With r2SCAN+rVV10, we obtain for C6H8B2O4 (P-1) an average Bader charge of C of -0.26 e, an average Bader charge of H of 0.34 e, an average Bader charge of B of 2.30 e and an average Bader charge of O of -1.45 e. With r2SCAN+U, we obtain for Na14Fe2O9 (P-1) an average Bader charge of Na of 0.83 e, an average Bader charge of Fe of 1.22 e and an average Bader charge of O of -1.56 e. With r2SCAN+U+rVV10, we obtain for In4Ti3Br12 (#8) an average Bader charge of In of 0.76 e, an average Bader charge of Ti of 1.68 e and an average Bader charge of Br of -0.67 e. With r²SCAN, we obtain for Ba2Sr(BO3)2 (#12) an average Bader charge of Ba of 1.61 e, an average Bader charge of Sr of 1.62 e, an average Bader charge of B of 2.39 e and an average Bader charge of O of -1.60 e. Calculations on HfZr2AgN (#123) with r²SCAN yield an average Bader charge of Hf of 1.28 e, an average Bader charge of Zr of 1.36 e, an average Bader charge of Ag of -1.85 e and an average Bader charge of N of -2.15 e. Calculations on NbRuRhGe (#119) with r²SCAN yield an average Bader charge of Nb of 1.35 e, an average Bader charge of Ru of -0.59 e, an average Bader charge of Rh of -0.68 e and an average Bader charge of Ge of -0.07 e. With r²SCAN, we obtain for Ba3Sr2CaO6 (#12) an average Bader charge of Ba of 1.46 e, an average Bader charge of Sr of 1.55 e, an average Bader charge of Ca of 1.56 e and an average Bader charge of O of -1.50 e. With r2SCAN+rVV10, we obtain for C13H15F5OZn (P-1) an average Bader charge of Zn of 1.14 e, an average Bader charge of H of 0.00 e, an average Bader charge of C of 0.26 e, an average Bader charge of O of -1.21 e and an average Bader charge of F of -0.68 e. With r²SCAN, we obtain for AlTa6C3S6 (C2/m) an average Bader charge of Al of 2.37 e, an average Bader charge of Ta of 1.83 e, an average Bader charge of C of -2.04 e and an average Bader charge of S of -1.21 e. With r2SCAN+U, we obtain for perovskite yttrium orthochromite an average Bader charge of Y of 2.24 e, an average Bader charge of Cr of 1.85 e and an average Bader charge of O of -1.36 e. With r²SCAN, we obtain for LaYCo2Si4 (#38) an average Bader charge of La of 1.46 e, an average Bader charge of Y of 1.71 e, an average Bader charge of Co of -0.84 e and an average Bader charge of Si of -0.37 e. Calculations on manganese diselenide (#64) with r2SCAN+rVV10 yield an average Bader charge of Mn of 1.15 e and an average Bader charge of Se of -0.58 e. Calculations on Sc3FeC3 (#63) with r²SCAN yield an average Bader charge of Sc of 1.68 e, an average Bader charge of Fe of 0.27 e and an average Bader charge of C of -1.77 e. With r²SCAN, we obtain for Zr6Ir5Pd (P2/m) an average Bader charge of Zr of 1.67 e, an average Bader charge of Ir of -1.78 e and an average Bader charge of Pd of -1.13 e. Calculations on Sc3MgRu2 (P4/mmm) with r²SCAN yield an average Bader charge of Sc of 1.40 e, an average Bader charge of Mg of -0.02 e and an average Bader charge of Ru of -2.09 e. Calculations on La3ZnIn2 (#123) with r²SCAN yield an average Bader charge of La of 1.17 e, an average Bader charge of Zn of -1.14 e and an average Bader charge of In of -1.19 e. With r2SCAN+rVV10, we obtain for Rb2Y2TeSe3 (#156) an average Bader charge of Rb of 0.78 e, an average Bader charge of Y of 1.95 e, an average Bader charge of Te of -1.30 e and an average Bader charge of Se of -1.39 e. Calculations on CaAl7 (#225) with r²SCAN yield an average Bader charge of Ca of 1.08 e and an average Bader charge of Al of -0.15 e. Calculations on LaBiO3 (R3c) with r²SCAN yield an average Bader charge of La of 2.14 e, an average Bader charge of Bi of 1.83 e and an average Bader charge of O of -1.32 e. With r2SCAN+rVV10, we obtain for K2ThGeTe4 (#10) an average Bader charge of K of 0.79 e, an average Bader charge of Th of 2.04 e, an average Bader charge of Ge of 0.57 e and an average Bader charge of Te of -1.05 e. Calculations on SrZn(OH)4·H2O (#2) with r²SCAN yield an average Bader charge of Sr of 1.68 e, an average Bader charge of Zn of 1.31 e, an average Bader charge of O of -1.30 e and an average Bader charge of H of 0.59 e. With r2SCAN+rVV10, we obtain for BaAg3S3 (P63/m) an average Bader charge of Ag of 0.39 e, an average Bader charge of Ba of 1.47 e and an average Bader charge of S of -0.87 e. With r²SCAN, we obtain for Gd6WO12 (#148) an average Bader charge of Gd of 2.15 e, an average Bader charge of W of 3.16 e and an average Bader charge of O of -1.34 e. Calculations on Sc4Ta2Ge3C3 (#15) with r²SCAN yield an average Bader charge of Sc of 1.62 e, an average Bader charge of Ta of 1.54 e, an average Bader charge of Ge of -1.09 e and an average Bader charge of C of -2.09 e.